DFT results

- monoclinic hafnium oxide, Sr_Hf–N_O complex, charge +2, spin 1/2, on the O site with 3 Hf at a mean 2.08 Å, about C1 symmetry, nucleus: Hf with 7 O at 2.02 to 2.24 Å and 1 N at 2.56 Å, 2.56 Å from the atom with the most spin: HSE06 hybrid DFT (remark: the isotropic part lacks core polarization) principal component of A(¹⁷⁷Hf) with the smallest absolute value 12.4 MHz, intermediate-magnitude principal value of the ¹⁷⁷Hf hyperfine tensor 13.1 MHz, ¹⁷⁷Hf A-tensor eigenvalue of largest magnitude 15.5 MHz